Simulation summary

Q: What does DFT-r2SCAN give for rhombohedral Co5Ni4Al11 (#166)?
A: The volume is 12.4 Å³/atom.

Q: What does PBE0 give for LiInS2 (Pna21)?
A: The formation energy is -1.09 eV/atom.